We ran DFT-r2SCAN on the (103)[010] symmetric tilt grain boundary in C11b MoSi2 (pulled along its normal at 0 K with the lateral lattice held, 36-site bicrystal 3.2 Å across at its narrowest with boundaries 12 Å apart, 450 eV cutoff, strain counted from the clean bicrystal's length) and found that its distance between the Mo-Si neighbours that the load stretches most (at 0% strain) is 2.59 Å and its maximum void radius under 0% tensile strain, atomic radii not subtracted is 1.7 Å.